How well do first-principles methods describe Co2Si-type Pd2Sn?

Superconducting temperature. Measurements give 0.41 K (C37). Calculations give 0 K with PBEsol + spin-orbit coupling and 0 K with r²SCAN.

Band gap. Experiment gives 0 eV (C37, a metal, no gap). Calculations give 0.00 eV with r²SCAN-L, 0.00 eV with mBEEF, 0.00 eV with HSE, 0.00 eV with BLYP, 0.00 eV with GGA-PBE, 0.00 eV with GGA-PBEsol, 0.00 eV with WC and 0.00 eV with r²SCAN.

Density. Measurements give 11.08 g/cm³ (paolovite, calculated from cell, X-ray). Calculations give 11.16 g/cm³ with GGA-PBEsol, 10.62 g/cm³ with GGA-PBE and 10.91 g/cm³ with r²SCAN.